First-principles data

Task: estimate the PBE result for IrMoO4 in P-421m.
Answer: D_calc 8.69 g cm⁻³, E_compound − E_competing phases 188 meV/atom and cohesion energy 5.67 eV atom⁻¹

Task: estimate the r2SCAN result for LaMnPO in P4/nmm.
Answer: D_calc 5.49 g cm⁻³, E_compound − E_competing phases -162 meV/atom and cohesion energy 5.58 eV atom⁻¹

Task: estimate the PBE result for CrU₂N₃ in Immm.
Answer: D_calc 12.59 g cm⁻³, E_compound − E_competing phases -25 meV/atom, cohesion energy 6.57 eV atom⁻¹ and electronic density of states at the Fermi level N(EF) 1.00 per eV per atom

Q: What does r2SCAN give for LiLaCdAs₂ in P3m1?
A: The D_calc is 5.63 g cm⁻³, the E_compound − E_competing phases is -4 meV/atom and the cohesion energy is 3.56 eV atom⁻¹.

Q: What does r2SCAN give for NaPb₂IO₆ in Fm-3m?
A: The D_calc is 8.06 g cm⁻³, the E_compound − E_competing phases is 31 meV/atom and the cohesion energy is 3.54 eV atom⁻¹.

Q: What does r2SCAN give for spinel lithium orthomolybdate?
A: The D_calc is 3.88 g cm⁻³, the E_compound − E_competing phases is 15 meV/atom and the cohesion energy is 5.19 eV atom⁻¹.
As measured, Li2MoO4 (R-3) has a density of 3.03 g/cm³ (single crystal).

Q: What does r2SCAN give for sodium trifluoromanganate (NaMnF₃) in Pnma?
A: The D_calc is 3.57 g cm⁻³, the E_compound − E_competing phases is -10 meV/atom and the cohesion energy is 4.32 eV atom⁻¹.
When it is measured, the density is 3.492 g/cm³ (X-ray density).

Task: estimate the r²SCAN+rVV10 result for Mn₅Rh₄Te₄ in P-43m.
Answer: D_calc 8.39 g cm⁻³, cohesion energy 4.26 eV atom⁻¹ and electronic density of states at the Fermi level N(EF) 0.304 per eV per atom

Task: estimate the r2SCAN result for silicon(IV) fluoride (SiF₄) in I-43m.
Answer: D_calc 2.24 g cm⁻³, E_compound − E_competing phases -3342 meV/atom and cohesion energy 5.02 eV atom⁻¹
In experiments on it, the density is 2.18 g/cm³.

Q: What does r2SCAN give for La₃YMg₂Hf₂O₁₂ in P1?
A: The D_calc is 7.10 g cm⁻³, the E_compound − E_competing phases is 25 meV/atom and the cohesion energy is 6.94 eV atom⁻¹.

Task: estimate the r2SCAN result for Na₂SbO₃ in C2/m.
Answer: D_calc 4.80 g cm⁻³, E_compound − E_competing phases 137 meV/atom and cohesion energy 3.83 eV atom⁻¹

Q: What does r2SCAN give for LuSnGe in Cmcm?
A: The D_calc is 9.05 g cm⁻³, the E_compound − E_competing phases is 23 meV/atom, the cohesion energy is 4.38 eV atom⁻¹ and the electronic density of states at the Fermi level N(EF) is 0.37 per eV per atom.

Q: What does r²SCAN+rVV10 give for TeOF₂ in P2₁?
A: The D_calc is 5.16 g cm⁻³, the E_compound − E_competing phases is -6 meV/atom and the cohesion energy is 3.65 eV atom⁻¹.

Task: estimate the PBE result for Ca₃Ni₄Si₈ in I4/mmm.
Answer: D_calc 3.96 g cm⁻³, E_compound − E_competing phases 82 meV/atom, cohesion energy 4.54 eV atom⁻¹ and electronic density of states at the Fermi level N(EF) 0.48 per eV per atom

Task: estimate the r2SCAN result for perovskite potassium trifluoronickelate in Pm-3m.
Answer: D_calc 3.99 g cm⁻³, E_compound − E_competing phases -32 meV/atom and cohesion energy 4.27 eV atom⁻¹
Measurements on it find a density of 3.99 g/cm³ (perovskite).

Q: What does r2SCAN give for stannite copper cobalt tin selenide?
A: The D_calc is 5.69 g cm⁻³.
As measured, Cu2CoSnSe4 (I-42m) has a density of 5.66 g/cm³ (tetragonal, X-ray density).

Task: estimate the r2SCAN result for MnOsSb in F-43m.
Answer: D_calc 10.76 g cm⁻³, E_compound − E_competing phases 177 meV/atom, cohesion energy 4.61 eV atom⁻¹ and electronic density of states at the Fermi level N(EF) 0.48 per eV per atom

Q: What does r²SCAN+U give for TlCuCoWO₆ in P1?
A: The D_calc is 7.27 g cm⁻³ and the E_compound − E_competing phases is 112 meV/atom.

Q: What does r2SCAN give for ThCoAl in C2/m?
A: The D_calc is 9.01 g cm⁻³, the cohesion energy is 5.18 eV atom⁻¹ and the electronic density of states at the Fermi level N(EF) is 0.43 per eV per atom.

Q: What does r2SCAN give for LuHf₂Ir₃Sn₃ in I-4m2?
A: The D_calc is 12.47 g cm⁻³, the E_compound − E_competing phases is 45 meV/atom, the cohesion energy is 6.14 eV atom⁻¹ and the electronic density of states at the Fermi level N(EF) is 1.22 per eV per atom.

Task: estimate the r²SCAN+rVV10 result for zirconium chloride (ZrCl₄) in P2/c.
Answer: D_calc 2.85 g cm⁻³ and cohesion energy 4.41 eV atom⁻¹
When it is measured, the density is 2.8 g/cm³ (specific gravity) and the cohesive energy is 4.28 eV per atom (heats of formation).

Task: estimate the r2SCAN result for W₈Os₂C₉ in R-3m.
Answer: D_calc 16.24 g cm⁻³, cohesion energy 7.86 eV atom⁻¹ and electronic density of states at the Fermi level N(EF) 0.20 per eV per atom

Q: What does PBE give for Ni₂MnF₆ in Cmmm?
A: The D_calc is 4.37 g cm⁻³, the E_compound − E_competing phases is 22 meV/atom and the cohesion energy is 4.18 eV atom⁻¹.

Q: What does r²SCAN+U give for manganese tungsten oxide (MnWO₄) in F-43m?
A: The D_calc is 3.01 g cm⁻³.
When MnWO4 (huebnerite, P2/c) is measured, the density is 7.15 g/cm³.

Q: What does r2SCAN give for LuU₂O₆ in P-1?
A: The D_calc is 10.79 g cm⁻³, the cohesion energy is 7.32 eV atom⁻¹ and the electronic density of states at the Fermi level N(EF) is 0.19 per eV per atom.

Task: estimate the r2SCAN result for Ra₂N₂(CN₂) in C2/m.
Answer: D_calc 5.83 g cm⁻³, E_compound − E_competing phases 21 meV/atom, cohesion energy 4.93 eV atom⁻¹ and electronic density of states at the Fermi level N(EF) 0.20 per eV per atom

Q: What does PBE give for MgAg2Sn in Fm-3m?
A: The D_calc is 7.37 g cm⁻³, the cohesion energy is 2.52 eV atom⁻¹ and the electronic density of states at the Fermi level N(EF) is 0.36 per eV per atom.

Task: estimate the r2SCAN result for cesium trichlorostannate (CsSnCl₃) in R3m.
Answer: D_calc 3.34 g cm⁻³, E_compound − E_competing phases 23 meV/atom and cohesion energy 3.21 eV atom⁻¹
As measured, CsSnCl3 (monoclinic, P21/c) has a density of 3.46 g/cm³ (single crystal, X-ray density).

Task: estimate the r2SCAN result for Ti₉N in P6₃/mcm.
Answer: D_calc 4.63 g cm⁻³, E_compound − E_competing phases 18 meV/atom, cohesion energy 5.11 eV atom⁻¹ and electronic density of states at the Fermi level N(EF) 0.73 per eV per atom

Task: estimate the r2SCAN result for Ti₅ZnGa₂ in I4/mcm.
Answer: D_calc 5.73 g cm⁻³, E_compound − E_competing phases 7 meV/atom, cohesion energy 4.22 eV atom⁻¹ and electronic density of states at the Fermi level N(EF) 0.66 per eV per atom

Q: What does r²SCAN+U give for Co2O(SO4) in I41/amd?
A: The D_calc is 4.21 g cm⁻³ and the E_compound − E_competing phases is 48 meV/atom.

Task: estimate the r2SCAN result for ordered Hf₀.₅Ti₀.₅Co₃BeB in P6/mmm (spin polarization neglected).
Answer: D_calc 8.32 g cm⁻³, cohesion energy 5.27 eV atom⁻¹ and electronic density of states at the Fermi level N(EF) 0.415 per eV per atom